ZnTe (space group F-43m), vacancy of Te next to interstitial H
functional: HSE06
remark: v_Te–H_i can rearrange into a lower defect; v_Te can rearrange into a lower defect
E_bind (p-type limit, EF = Ev, energy cost of separating the pair): -0.04 eV
E_bind (EF = Ev + Eg/2, energy cost of separating the pair): 2.09 eV
E_bind (neutral pair from neutral constituents, energy cost of separating the pair): 1.71 eV

Ca3SiO (space group Pnma), Cl on O's site, in the growth that favours it most
functional: r2SCAN with HSE06 band edges
remark: further charges may be stable
defect formation energy with EF halfway between the VBM and CBM: 2.03 eV

Al11O15N (space group P1, no. 1), N-on-O antisite defect, Wyck. 1a, frac. coords. 0.78 0.74 0.99
functional: r2SCAN with HSE06 band edges
zero-phonon line for electron capture in charge state 0: 4.44 eV
E_rel (e⁻ capture at q = 0): 1.27 eV
avg. phonon energy (e⁻ capture at q = 0): 82 meV
lower bound on the electron–phonon coupling strength (Huang–Rhys S) for electron capture at defect charge 0: 15.5
classical barrier for nonradiative electron capture in the 0 charge state: 1.97 eV
PL band maximum ħω_max for radiative capture of a CBM electron in charge state 0: 3.17 eV

arsenopyrite-type RuSbTe (space group P2_1/c, no. 14), missing Ru atom
functional: r2SCAN with HSE06 band edges
remark: further charges may be stable
trap level Et − Ev (1+/0): 0.51 eV
trap depth Ec − Et (1+/0): 0.56 eV
trap level Et − Ev (0/1-): 0.63 eV
trap depth Ec − Et (0/1-): 0.43 eV

Sc3GaO6 (space group R-3), Cl on O's site, site 18f at 0.03 0.21 0.4, in the growth that favours it most
functional: r2SCAN with HSE06 band edges
ΔEf(q = +1) with the Fermi energy at the VBM: -1.36 eV
ΔEf(q = -1) with the Fermi energy at the VBM: 9.06 eV

4H-SiC, defect pair of Si-site P and Si-site vanadium
functional: HSE06
total magnetic moment in charge state +2: 0 μ_B
total magnetic moment in charge state +1: 1 μ_B
total magnetic moment in charge state 0: 2 μ_B

Ce2Mo2C3 (100) surface (space group C2/m, no. 12), Ce-terminated, with Mo beneath
functional: r2SCAN
vacuum work function: 3.27 eV

Sc4Pd3Cu (001) surface (space group P4/mmm, no. 123), Sc-terminated, with Pd, Sc, Pd, Sc and Cu beneath
functional: r2SCAN
vacuum work function: 3.63 eV